Calculated properties

ZnInGaO4 in R3m, Na on Zn's site, ordered model, charge -1, no free-carrier scattering, averaged over directions
functional: PBEsol (partly with r²SCAN force constants) + T-matrix and Boltzmann transport
remark: the same calculation in r2SCAN missed its lab check on dopants that give free carriers; the defect's scattering is probably a little low; the change in the bonds probably reaches beyond the atoms calculated; the real, disordered material conducts heat much less well
κph (T = 300 K, n_def = 1 × 10¹⁷ cm⁻³): 23.2 W m⁻¹ K⁻¹
kL (300 K, defect conc. 1e18 cm⁻³): 23.2 W m⁻¹ K⁻¹
phonon thermal conductivity at 300 K and a defect density of 1 × 10¹⁹ cm⁻³: 23.0 W m⁻¹ K⁻¹
lattice thermal conductivity κL (300 K, 1e20 defects/cm³): 21.4 W m⁻¹ K⁻¹
lattice thermal conductivity κL (300 K, 1e21 defects/cm³): 14.8 W m⁻¹ K⁻¹

3C-silicon carbide, Ga replacing C (Ga(C)), charge -1, defect conc. 1E20 cm-3, w/o free-carrier scattering
functional: HSE06 (partly with r²SCAN force constants) + T-matrix and Boltzmann transport
remark: the same calculation in r2SCAN missed its lab check on dopants that give free carriers; may not be converged in the phonon mesh
κL (300 K, defect mass perturbation only): 251 W m⁻¹ K⁻¹

aluminum arsenide (AlAs), Cu in an interstitial position (Cuᵢ), charge +1, defect conc. 1E20 cm-3, w/o free-carrier scattering
functional: HSE06 (partly with r²SCAN force constants) + T-matrix and Boltzmann transport
remark: the same calculation in r2SCAN missed its lab check on dopants that give free carriers; the defect's scattering is probably a little low
lattice thermal conductivity κL at 300 K with the defect modeled as a massless force-constant perturbation: 60.9 W m⁻¹ K⁻¹

zinc-blende aluminum phosphide in No. 216, vacant P lattice site, charge state +3, free-carrier scattering neglected
functional: HSE06 (partly with r²SCAN force constants) + T-matrix and Boltzmann transport
remark: the same calculation in r2SCAN missed its lab check on dopants that give free carriers; the defect's scattering is probably a little low; a lower structure may have been missed; this charge state may not be the stable one
κph (T = 300 K, n_def = 1 × 10¹⁷ cm⁻³): 105 W m⁻¹ K⁻¹
kL (300 K, defect conc. 1e18 cm⁻³): 102 W m⁻¹ K⁻¹
phonon thermal conductivity at 300 K and a defect density of 1 × 10¹⁹ cm⁻³: 80.9 W m⁻¹ K⁻¹
lattice thermal conductivity κL (300 K, 1e20 defects/cm³): 36.2 W m⁻¹ K⁻¹
lattice thermal conductivity κL (300 K, 1e21 defects/cm³): 11.6 W m⁻¹ K⁻¹

indium nitride (InN), O replacing N (O(N)), q = +1, defect density 1×10²⁰ cm⁻³, without phonon-carrier scattering, orientational average
functional: r²SCAN + T-matrix and Boltzmann transport
remark: this method missed its lab check on dopants that give free carriers; the defect's scattering is probably a little low
phonon thermal conductivity kph at 300 K for a Casimir length of 20 nm: 11.6 W m⁻¹ K⁻¹
phonon thermal conductivity kph at 300 K for a Casimir length of 100 nm: 30.8 W m⁻¹ K⁻¹
phonon thermal conductivity kph at 300 K for a Casimir length of 1000 nm: 65.8 W m⁻¹ K⁻¹

cubic boron nitride (BN) in No. 216, F replacing N (F(N)), 1 × 10²⁰ cm⁻³ defects in the +1 charge state, 1 unpaired electron each, excluding scattering by free carriers
functional: r²SCAN + T-matrix and Boltzmann transport
remark: this method missed its lab check on dopants that give free carriers; the defect's scattering is probably a little low; leaves out scattering by the defect's spin or reorientation; rough, as an atom is too loosely held to be harmonic
phonon thermal conductivity kph at 300 K for a Casimir length of 20 nm: 55.9 W m⁻¹ K⁻¹
phonon thermal conductivity kph at 300 K for a Casimir length of 100 nm: 135 W m⁻¹ K⁻¹
phonon thermal conductivity kph at 300 K for a Casimir length of 1000 nm: 241 W m⁻¹ K⁻¹

gallium nitride (GaN), Ca replacing Ga (Ca(Ga)), q = -1, defect density 1×10²⁰ cm⁻³, without phonon-carrier scattering, orientational average
functional: r²SCAN + T-matrix and Boltzmann transport
remark: this method missed its lab check on dopants that give free carriers; the defect's scattering is probably a little low
LTC at 300 K with the defect modelled solely by changes in interatomic force constants: 123 W m⁻¹ K⁻¹

cassiterite (tin dioxide), H replacing O (H(O)), q = +1, defect density 1×10²⁰ cm⁻³, without phonon-carrier scattering, orientational average
functional: r²SCAN + T-matrix and Boltzmann transport
remark: this method missed its lab check on dopants that give free carriers; the defect's scattering is probably a little low; rough, as a distortion around the defect is nearly unstable
LTC at 300 K with the defect modelled solely by changes in interatomic force constants: 30.2 W m⁻¹ K⁻¹

diamond (carbon), substitutional O impurity (O(C)), charge state -2, free-carrier scattering neglected
functional: HSE06 (partly with r²SCAN force constants) + T-matrix and Boltzmann transport
remark: the same calculation in r2SCAN missed its lab check on dopants that give free carriers; from a small supercell, whose images affect the defect strongly
κph (T = 300 K, n_def = 1 × 10¹⁷ cm⁻³): 2600 W m⁻¹ K⁻¹
kL (300 K, defect conc. 1e18 cm⁻³): 2450 W m⁻¹ K⁻¹
phonon thermal conductivity at 300 K and a defect density of 1 × 10¹⁹ cm⁻³: 1720 W m⁻¹ K⁻¹
lattice thermal conductivity κL (300 K, 1e20 defects/cm³): 739 W m⁻¹ K⁻¹
lattice thermal conductivity κL (300 K, 1e21 defects/cm³): 276 W m⁻¹ K⁻¹

monoclinic HfO2 in P21/c, V on Hf's site, charge +1, no free-carrier scattering, averaged over directions
functional: HSE06 (partly with r²SCAN force constants) + T-matrix and Boltzmann transport
remark: the same calculation in r2SCAN missed its lab check on dopants that give free carriers; the defect's scattering is probably a little low; the host's anharmonic force constants fit less well than usual
κph (T = 300 K, n_def = 1 × 10¹⁷ cm⁻³): 13.0 W m⁻¹ K⁻¹
kL (300 K, defect conc. 1e18 cm⁻³): 13.0 W m⁻¹ K⁻¹
phonon thermal conductivity at 300 K and a defect density of 1 × 10¹⁹ cm⁻³: 12.5 W m⁻¹ K⁻¹
lattice thermal conductivity κL (300 K, 1e20 defects/cm³): 9.65 W m⁻¹ K⁻¹
lattice thermal conductivity κL (300 K, 1e21 defects/cm³): 4.70 W m⁻¹ K⁻¹

zinc oxide (ZnO), Cu in an interstitial position (Cuᵢ), q = +1, defect density 1×10²⁰ cm⁻³, without phonon-carrier scattering, orientational average
functional: PBEsol (partly with r²SCAN force constants) + T-matrix and Boltzmann transport
remark: the same calculation in r2SCAN missed its lab check on dopants that give free carriers; the defect's scattering is probably a little low
phonon thermal conductivity kph at 300 K for a Casimir length of 20 nm: 8.14 W m⁻¹ K⁻¹
phonon thermal conductivity kph at 300 K for a Casimir length of 100 nm: 13.6 W m⁻¹ K⁻¹
phonon thermal conductivity kph at 300 K for a Casimir length of 1000 nm: 19.4 W m⁻¹ K⁻¹

β-silicon nitride, Fe replacing Si (Fe(Si)), isotropic average, defect density 1e20 cm-3, -2 charge state, 4 unpaired spins, electron-phonon scattering not included
functional: HSE06 (partly with r²SCAN force constants) + T-matrix and Boltzmann transport
remark: the same calculation in r2SCAN missed its lab check on dopants that give free carriers; leaves out scattering by the defect's spin or reorientation; may not be converged in the phonon mesh; this method makes the pure crystal's conductivity far too high
κL (300 K, defect mass perturbation only): 150 W m⁻¹ K⁻¹

zinc-blende GeSi in F-43m, Ca on Si's site, ordered model, neutral, Ca relaxed off the site, 1e20 defects/cm³
functional: PBEsol (partly with r²SCAN force constants) + T-matrix and Boltzmann transport
remark: the same calculation in r2SCAN missed its lab check; rough, as its electronic state depends on the k-points; the real, disordered material conducts heat much less well; rough, as an atom is too loosely held to be harmonic; rough, as it relaxed to another structure than r2SCAN's; that move may be an artifact of one k-point; rough, as its distortion may be an artifact of one k-point; sensitive to a small gap between the defect's levels
κL (300 K, defect mass perturbation only): 105 W m⁻¹ K⁻¹
LTC at 300 K with the defect modelled solely by changes in interatomic force constants: 19.9 W m⁻¹ K⁻¹

silicon (Si), substitutional Te impurity (Te(Si)), charge state +2, free-carrier scattering neglected
functional: PBEsol (partly with r²SCAN force constants) + T-matrix and Boltzmann transport
remark: the same calculation in r2SCAN missed its lab check on dopants that give free carriers; rough, as it's largely extrapolated to long waves
lattice thermal conductivity κL (300 K, 1e21 defects/cm³): 20.6 W m⁻¹ K⁻¹

zinc-blende InAs in F-43m, interstitial Li, charge +1, no free-carrier scattering, 1e20 defects/cm³
functional: r²SCAN + T-matrix and Boltzmann transport
remark: this method missed its lab check on dopants that give free carriers; the defect's scattering is probably a little low; the host's gap nearly or wholly closes in this functional
lattice thermal conductivity κL at 300 K with the defect modeled as a massless force-constant perturbation: 19.9 W m⁻¹ K⁻¹

aluminum nitride (AlN), Ge replacing Al (Ge(Al)), q = -1, defect density 1×10²⁰ cm⁻³, without phonon-carrier scattering, orientational average
functional: HSE06 (partly with r²SCAN force constants) + T-matrix and Boltzmann transport
remark: the same calculation in r2SCAN missed its lab check on dopants that give free carriers
κL (300 K, defect mass perturbation only): 186 W m⁻¹ K⁻¹

gallium phosphide (GaP), Y replacing Ga (Y(Ga)), defect conc. 1E20/cm³, charge 0
functional: HSE06 (partly with r²SCAN force constants) + T-matrix and Boltzmann transport
remark: the same calculation in r2SCAN missed its lab check; from a small supercell, whose images affect the defect strongly
phonon thermal conductivity kph at 300 K for a Casimir length of 20 nm: 6.29 W m⁻¹ K⁻¹
phonon thermal conductivity kph at 300 K for a Casimir length of 100 nm: 12.7 W m⁻¹ K⁻¹
phonon thermal conductivity kph at 300 K for a Casimir length of 1000 nm: 21.2 W m⁻¹ K⁻¹

zinc-blende InP in F-43m, Ta on In's site, charge +2, no free-carrier scattering, 1e20 defects/cm³
functional: HSE06 (partly with r²SCAN force constants) + T-matrix and Boltzmann transport
remark: the same calculation in r2SCAN missed its lab check on dopants that give free carriers; the defect's scattering is probably a little low; from a small supercell, whose images affect the defect strongly
LTC at 300 K with the defect modelled solely by changes in interatomic force constants: 27.0 W m⁻¹ K⁻¹

cubic BAs in F-43m, S on As's site, charge +1, no free-carrier scattering, 1e20 defects/cm³
functional: HSE06 (partly with r²SCAN force constants) + T-matrix and Boltzmann transport
remark: the same calculation in r2SCAN missed its lab check on dopants that give free carriers
phonon thermal conductivity kph at 300 K for a Casimir length of 20 nm: 20.9 W m⁻¹ K⁻¹
phonon thermal conductivity kph at 300 K for a Casimir length of 100 nm: 64.5 W m⁻¹ K⁻¹
phonon thermal conductivity kph at 300 K for a Casimir length of 1000 nm: 162 W m⁻¹ K⁻¹

α-Al2O3 in R-3c, interstitial C, charge +4, no free-carrier scattering, 1e20 defects/cm³, averaged over directions
functional: r²SCAN + T-matrix and Boltzmann transport
remark: this method missed its lab check on dopants that give free carriers; the defect's scattering is probably a little low
lattice thermal conductivity κL at 300 K with the defect modeled as a massless force-constant perturbation: 29.2 W m⁻¹ K⁻¹

zinc-blende GaAs in F-43m, Au on Ga's site, charge -2, no free-carrier scattering
functional: r²SCAN + T-matrix and Boltzmann transport
remark: this method missed its lab check on dopants that give free carriers; the defect's scattering is probably a little low
κph (T = 300 K, n_def = 1 × 10¹⁷ cm⁻³): 42.3 W m⁻¹ K⁻¹
kL (300 K, defect conc. 1e18 cm⁻³): 40.9 W m⁻¹ K⁻¹
phonon thermal conductivity at 300 K and a defect density of 1 × 10¹⁹ cm⁻³: 35.3 W m⁻¹ K⁻¹
lattice thermal conductivity κL (300 K, 1e20 defects/cm³): 21.4 W m⁻¹ K⁻¹
lattice thermal conductivity κL (300 K, 1e21 defects/cm³): 8.14 W m⁻¹ K⁻¹

α-gallium oxide in No. 167, H replacing O (H(O)), defects of charge +1, no scattering by free electrons or holes, mean over crystal directions
functional: PBEsol (partly with r²SCAN force constants) + T-matrix and Boltzmann transport
remark: the same calculation in r2SCAN missed its lab check on dopants that give free carriers; the defect's scattering is probably a little low
κph (T = 300 K, n_def = 1 × 10¹⁷ cm⁻³): 15.3 W m⁻¹ K⁻¹
kL (300 K, defect conc. 1e18 cm⁻³): 15.2 W m⁻¹ K⁻¹
phonon thermal conductivity at 300 K and a defect density of 1 × 10¹⁹ cm⁻³: 15.1 W m⁻¹ K⁻¹
lattice thermal conductivity κL (300 K, 1e20 defects/cm³): 14.3 W m⁻¹ K⁻¹
lattice thermal conductivity κL (300 K, 1e21 defects/cm³): 10.2 W m⁻¹ K⁻¹

wurtzite beryllium oxide in No. 186, Cr replacing Be (Cr(Be)), isotropic average, defect density 1e20 cm-3, -1 charge state, 5 unpaired spins, electron-phonon scattering not included
functional: r²SCAN + T-matrix and Boltzmann transport
remark: this method missed its lab check on dopants that give free carriers; leaves out scattering by the defect's spin or reorientation
κL (300 K, defect mass perturbation only): 198 W m⁻¹ K⁻¹